Computed values

ScHBrCl (P6_3mc, No. 186) / r2SCAN+rVV10 / specific heat cv at 298 K 0.452 kJ/(kg K)
Gd5V2O12 (C2, No. 5) / r2SCAN+U / specific heat cv at 298 K 0.346 kJ/(kg K)
CuNb2O6 (P-1) / r2SCAN / specific heat cv at 298 K 0.486 kJ/(kg K)
Y3ReO7 (C222_1, No. 20) / r2SCAN / specific heat cv at 298 K 0.382 kJ/(kg K)
CaMg2SbAs (P3m1, No. 156) / r2SCAN+rVV10 / specific heat cv at 298 K 0.409 kJ/(kg K)
KSb(PO4)2 (R-3, No. 148) / r2SCAN / specific heat cv at 298 K 0.564 kJ/(kg K)
LiUNbO6 (P21/c) / r2SCAN / specific heat cv at 298 K 0.398 kJ/(kg K)
CdSiAsP (I212121) / r2SCAN / specific heat cv at 298 K 0.357 kJ/(kg K)
Nd3MnAlS7 (P6_3, No. 173) / r2SCAN / specific heat cv at 298 K 0.368 kJ/(kg K)
Ca3CoScO6 (R-3c, No. 167) / r2SCAN+U / specific heat cv at 298 K 0.665 kJ/(kg K)
MgBe2As2 (P-3m1) / r2SCAN / specific heat cv at 298 K 0.552 kJ/(kg K)
γ-NH4I / r2SCAN+rVV10 / specific heat cv at 298 K 0.485 kJ/(kg K)
SrGa2SnO6 (R-3, No. 148) / r2SCAN / specific heat cv at 298 K 0.434 kJ/(kg K)
MgPdF6 (P-31c, No. 163) / r2SCAN / specific heat cv at 298 K 0.649 kJ/(kg K)
Dy3GaS6 (Cmc2_1, No. 36) / r2SCAN / specific heat cv at 298 K 0.304 kJ/(kg K)
BaAu2SnSe4 (I222) / r2SCAN+rVV10 / specific heat cv at 298 K 0.199 kJ/(kg K)
CaMg2CrN4 (Pmn2_1, No. 31) / r2SCAN / specific heat cv at 298 K 0.721 kJ/(kg K)
CsGdCdTe3 (Cmcm, No. 63) / r2SCAN+rVV10 / specific heat cv at 298 K 0.187 kJ/(kg K)
Y3MnAlS7 (P6_3, No. 173) / r2SCAN / specific heat cv at 298 K 0.471 kJ/(kg K)
FePS (P2_1/c, No. 14) / r2SCAN / specific heat cv at 298 K 0.503 kJ/(kg K)
Sn5Se4 (P2_1/c, No. 14) / r2SCAN+rVV10 / specific heat cv at 298 K 0.240 kJ/(kg K)
Ba6IrP2Br3 (C2/m) / r2SCAN+rVV10 / specific heat cv at 298 K 0.222 kJ/(kg K)
SrMgV(PO4)2 (P-1, No. 2) / r2SCAN+U / specific heat cv at 298 K 0.616 kJ/(kg K)
ZnBeS2 (Pna2_1, No. 33) / r2SCAN / specific heat cv at 298 K 0.589 kJ/(kg K)